First-principles data

Task: estimate the r²SCAN result for the (10-11) surface of MgGeF6 (R-3) (ending in half a plane of Mg over F).
Answer: displacement of surface magnesium atoms away from the middle of the slab -1.59 Å

Q: What does r²SCAN give for a (411)-oriented surface of terbium silver arsenide TbAgAs2 (Pnma) (terminated by As over As and Tb2Ag2As2)?
A: The displacement of surface arsenic atoms away from the middle of the slab is 0.14 Å.

Task: estimate the r²SCAN result for a (010)-oriented surface of MgB12C2 (Imma) (terminated by half a plane of Mg over BC).
Answer: displacement of surface magnesium atoms away from the middle of the slab -0.18 Å

Task: estimate the r²SCAN result for the (100) surface of Ti2VIn (P4/mmm) (ending in half a plane of Ti over VIn).
Answer: displacement of surface titanium atoms away from the middle of the slab -0.23 Å

Q: What does r²SCAN give for a (010)-oriented surface of strontium iridium oxide SrIrO4 (Pbcm) (terminated by half a plane of O over Sr)?
A: The displacement of surface oxygen atoms away from the middle of the slab is -0.17 Å.

Task: estimate the r²SCAN result for a (100)-oriented surface of lithium ytterbium arsenide LiYbAs (Pnma) (terminated by Yb over Li).
Answer: displacement of surface ytterbium atoms away from the middle of the slab -0.16 Å

Task: estimate the r²SCAN result for a (010)-oriented surface of titanium vanadium carbide Ti3VC2 (Imma) (terminated by Ti over TiVC2).
Answer: displacement of surface titanium atoms away from the middle of the slab -0.07 Å

Q: What does r2SCAN+rVV10 give for a (100)-oriented surface of Sr2SeS (P4/mmm) (terminated by half a plane of SrS over SrSe)?
A: The displacement of surface strontium atoms away from the middle of the slab is -0.14 Å and the displacement of surface sulfur atoms away from the middle of the slab is -0.17 Å.

Q: What does r2SCAN+rVV10 give for a (101)-oriented surface of cesium mercury oxide Cs2HgO2 (I4/mmm) (terminated by Cs over O)?
A: The displacement of surface cesium atoms away from the middle of the slab is -0.06 Å.

Task: estimate the r²SCAN result for a (110)-oriented surface of intermetallic Ni2MnAl (Fm-3m) (terminated by Ni2MnAl over Ni2MnAl).
Answer: displacement of surface nickel atoms away from the middle of the slab -0.13 Å, displacement of surface aluminum atoms away from the middle of the slab 0.05 Å and displacement of surface manganese atoms away from the middle of the slab 0.10 Å

Q: What does r²SCAN give for a (110)-oriented surface of vanadium germanide V5Ge (Cmmm) (terminated by half a plane of Ge over V)?
A: The displacement of surface germanium atoms away from the middle of the slab is -0.13 Å.

Q: What does r²SCAN give for a (100)-oriented surface of LaSi3N5 (P2_12_12_1) (terminated by La (out of La2Si6) over N (out of 3 N), N, 2 N (out of 3 N), N, LaSi6 (out of La2Si6) and N)?
A: The displacement of surface lanthanum atoms away from the middle of the slab is -0.55 Å.

Task: estimate the r²SCAN result for a (101)-oriented surface of Cu2BeSiSe4 (I-42m) (terminated by half a plane of Be over Se).
Answer: displacement of surface beryllium atoms away from the middle of the slab -2.13 Å

Q: What does r²SCAN give for a (110)-oriented surface of half-Heusler MgNiSb (terminated by MgNiSb over MgNiSb)?
A: The displacement of surface magnesium atoms away from the middle of the slab is -0.01 Å, the displacement of surface nickel atoms away from the middle of the slab is -0.16 Å and the displacement of surface antimony atoms away from the middle of the slab is 0.02 Å.

Task: estimate the r²SCAN result for a (10-10)-oriented surface of zinc sulfide ZnS (P6_3mc) (terminated by Zn5S5 over Zn6S6).
Answer: displacement of surface sulfur atoms away from the middle of the slab 0.22 Å

Task: estimate the r²SCAN result for the (10-10) surface of RuNb3S6 (P6322) (ending in half a plane of Nb2S4 over RuNb2S4).
Answer: displacement of surface niobium atoms away from the middle of the slab -0.28 Å